Simulation summary

triclinic InI₂Br (P1, no. 1) by r2SCAN+rVV10 -> calculated band gap 2.08 eV
Ag3AuF12 (P-1) by DFT-r2SCAN -> calculated band gap 0.00 eV
IrAs1.5Sb1.5 (Im-3), random alloy by DFT-HSE06 -> calculated band gap 0.46 eV
BaCaRh2Ge2 (P4mm) by r2SCAN+rVV10 -> calculated band gap 0.00 eV
Hf(S₁₋ₓSeₓ)₂ (x = 0.2595) (P3̄m1, no. 164), substitutionally disordered alloy by DFT-HSE06 -> calculated band gap 1.63 eV
Y0.754Ho0.246N (Fm-3m), random alloy by DFT-HSE06 (remark: 4f levels left out) -> calculated band gap 1.05 eV
monoclinic CaSnP₄O₁₂ (C2/c, no. 15) by DFT-r2SCAN -> calculated band gap 4.64 eV
monoclinic Ti₃NbO₈ (P2/m, no. 10) by r2SCAN+U -> calculated band gap 0.00 eV
Y3CuGeS7 (P63) by DFT-r2SCAN -> calculated band gap 2.13 eV [experiment: band gap = 2.12 eV (hexagonal, approximate value)]
ZnₓMg₁₋ₓGeO₃ (x = 0.375) (R3̄, no. 148), substitutionally disordered alloy by DFT-HSE06 -> calculated band gap 5.20 eV
CuₓAg₁₋ₓAlTe₂ (x = 0.75) (I4̄2d, no. 122), substitutionally disordered alloy by DFT-HSE06 -> calculated band gap 2.18 eV
InₓGa₁₋ₓAs (x = 0.622) (F4̄3m, no. 216), substitutionally disordered alloy by DFT-HSE06 -> calculated band gap 0.69 eV
Al₃.₅In₀.₅C₃ (R3̄m, no. 166), substitutionally disordered alloy by DFT-HSE06 -> calculated band gap 2.06 eV
BeS₁₋ₓSeₓ (x = 0.631) (F4̄3m, no. 216), substitutionally disordered alloy by DFT-HSE06 -> calculated band gap 3.60 eV
orthorhombic Ag₂SnTe₃ (Imm2, no. 44) by r2SCAN+rVV10 -> calculated band gap 0.00 eV [experiment: Ag2SnTe3 (phase not stated): band gap = 0.08 eV (electrical)]
(InₓGd₁₋ₓ)₂O₃ (x = 0.375) (Ia3̄, no. 206), substitutionally disordered alloy by DFT-HSE06 -> calculated band gap 3.99 eV
monoclinic ZrCr₅P₃ (P2₁/m, no. 11) by DFT-r2SCAN -> calculated band gap 0.00 eV
beta-HfNBr (R-3m) by r2SCAN+rVV10 -> calculated band gap 2.11 eV
lithium niobite (LiNbO₂) by DFT-r2SCAN -> calculated band gap 1.84 eV
ScNbₓTa₁₋ₓO₄ (x = 0.35) (P2/c, no. 13), substitutionally disordered alloy by DFT-HSE06 -> calculated band gap 5.37 eV
CaₓSr₁₋ₓV₄O₉ (x = 0.125) (P4/n, no. 85), substitutionally disordered alloy by DFT-HSE06 -> calculated band gap 3.99 eV
GaₓIn₁₋ₓSb (x = 0.889) (F4̄3m, no. 216), substitutionally disordered alloy by DFT-HSE06 -> calculated band gap 0.77 eV
tetragonal BaLa₄Cu₄FeO₁₃ (P4/m, no. 83) by DFT-r2SCAN -> calculated band gap 0.00 eV
PtV2S6 (C2/m) by r2SCAN+rVV10 -> calculated band gap 0.00 eV